* SiGe (space group C2/m), (100) surface, 12.8 Å film, hydrogen-capped: LDA E_vac − E_VBM 4.65 eV